Computed values

1. potassium lithium telluride (K2Li4Te3) in #129: r2SCAN magnetic moment 0.00 μB per atom
2. zirconium tantalum telluride (ZrTa2Te6) in #162: r2SCAN+D4 magnetic moment 0.00 μB per atom
3. Mg3Fe2O5 in Cm: r2SCAN+U (remark: the magnetic order is undecided) magnetic moment 0.05 μB per atom
4. copper oxide (Cu3O4) in #83: r2SCAN magnetic moment 0.00 μB per atom
5. Mn2V4O13 in C2: r2SCAN+U magnetic moment 0.00 μB per atom
6. Mn6PtGa in P4/mmm: r2SCAN magnetic moment 0.94 μB per atom
7. magnesium niobium oxide (Mg3Nb2O8) in #64: HSE06 magnetic moment 0.00 μB per atom
8. Lu5Tl3 in P63/mcm: r2SCAN magnetic moment 0.00 μB per atom
9. lanthanum ruthenium boride (LaRu2B2) in #139: r2SCAN magnetic moment 0.00 μB per atom
10. lead hafnium fluoride (PbHfF7) in #1: r2SCAN magnetic moment 0.00 μB per atom
11. YNi2Ge in P63/mmc: r2SCAN magnetic moment 0.00 μB per atom
12. lithium gallium aluminum oxide (Li3Ga2AlO6) in #12: r2SCAN magnetic moment 0.00 μB per atom
13. potassium sodium palladium oxide (KNaPdO2) in #44: r2SCAN+rVV10 magnetic moment 0.00 μB per atom
14. sodium cadmium chloride (Na2CdCl4) in #122: r2SCAN magnetic moment 0.00 μB per atom
15. BaPaTaO6 in P-6c2: r2SCAN magnetic moment 0.00 μB per atom
16. orthorhombic CrLuO3: PBE magnetic moment 0.00 μB per atom